First-principles data

crystal  space group  functional  energy of formation [eV per atom]
Cs2 H6 Si1  Fm-3m  hybrid DFT (HSE06)  -0.23
Lu1 Mo1 O4  P2/c  r2SCANh  -2.90
PuRuB4  Cmmm  DFT (r2SCAN)  -0.61
Ir1 Ni1 O6 Sr2  I4/m  DFT (r2SCAN)  -1.94
NaHf3N4  P63/mmc  DFT (r2SCAN)  -1.70
C3 Mo2 Zr2  C2/m  DFT (r2SCAN)  -0.62
O1 Se4 Zn5  I-4m2  DFT (r2SCAN)  -0.92
La2 Rh1  R-3m  DFT (r2SCAN)  -0.60